Simulation summary

Ta8Nb3(100) surface (space group C2/m), 7.7 Å thin film / r²SCAN / electron work function 3.87 eV
RhNi4(101) surface (space group I4/m), 9.0 Å thin film / r2SCAN+rVV10 / electron work function 4.67 eV
LaYBC2(100) surface (space group I4mm), 9.4 Å thin film / BEEF-vdW (remark: doubtful: the cell's symmetry or starting geometry may have kept it from a lower structure) / electron work function 3.84 eV
CaCo2Si2N(100) surface (space group I4/mmm), 7.4 Å thin film / r²SCAN / electron work function 4.33 eV